According to PBEsol, TmCo2Ge2 (I4/mmm) has a density of states within about 0.2 eV of the Fermi energy of 1.969 states/eV per atom, a spin polarization near the Fermi level of -73.49 % and a largest on-site spin moment of 1.378 μ_B.

At the PBEsol level, a (11-20) slab of NaCd4As3 (R-3m) (t_film = 6.7 Å) shows a density of states within about 0.2 eV of the Fermi energy of 0.154 states/eV per atom.

At the HSE06 level, a (101) film of Ag6Al (slab thickness ca. 9 Å, Miller indices {771} in the underlying cubic lattice, Zn substitution at the outermost Ag positions) shows a density of states within about 0.2 eV of the Fermi energy of 0.266 states/eV per atom.

At the v2-sregTM level, a (110) slab of WCr (Pm-3m) (t_film = 10.6 Å) shows a density of states within about 0.2 eV of the Fermi energy of 0.841 states/eV per atom.

At the r²SCAN level, the (110) surface of Ru2IrSi3 (P4/mmm) (6.3 Å film) (remark: doubtful) shows a density of states within about 0.2 eV of the Fermi energy of 0.341 states/eV per atom.

At the TASK level, a (100) slab of V7Pt (I4/mmm) (t_film = 8.4 Å) shows a density of states within about 0.2 eV of the Fermi energy of 0.940 states/eV per atom.

At the HSE06 level, a (001) slab of WCrB (Pnma) (t_film = 10.6 Å) shows a density of states within about 0.2 eV of the Fermi energy of 0.432 states/eV per atom.

According to HSE12s, a (100) slab of PtAl3 (Pnma) (t_film = 6.8 Å) has a density of states within about 0.2 eV of the Fermi energy of 0.133 states/eV per atom.

According to PBEsol, a (110) slab of Fe2CoPt2Ni (P4mm) (t_film = 7.5 Å) has a density of states within about 0.2 eV of the Fermi energy of 1.075 states/eV per atom and a largest on-site spin moment of 3.113 μ_B.

At the r²SCAN+SOC level, the (10-10) surface of SrMgAl4 (P6/mmm) (16.1 Å film) shows a density of states within about 0.2 eV of the Fermi energy of 0.573 states/eV per atom.

At the optB88-vdW level, Zr2FeSi2 (P4/mbm) shows a density of states within about 0.2 eV of the Fermi energy of 0.557 states/eV per atom.

At the GAM level, a (0001) slab of americium(III) chloride (AmCl3) (P63/m) (t_film = 8.2 Å) (remark: doubtful) shows a density of states within about 0.2 eV of the Fermi energy of 1.511 states/eV per atom and a spin polarization near the Fermi level of 100 %.

At the HSE06 level, the (110) surface of Sc5Co4Pd (P4/mmm) (6.5 Å film) shows a density of states within about 0.2 eV of the Fermi energy of 0.512 states/eV per atom.

According to mBEEF, the (110) surface of ScNi2Al (Fm-3m) (8.5 Å film) has a density of states within about 0.2 eV of the Fermi energy of 0.622 states/eV per atom.

At the HSE06 level, a (11-20) slab of titanium(II) sulfide (TiS) (P63/mmc) (t_film = 8.0 Å) shows a density of states within about 0.2 eV of the Fermi energy of 0.370 states/eV per atom.

According to r²SCAN, a (001) slab of Cu7GaAl4 (P-1) (t_film = 6.3 Å) (remark: doubtful) has a density of states within about 0.2 eV of the Fermi energy of 0.341 states/eV per atom.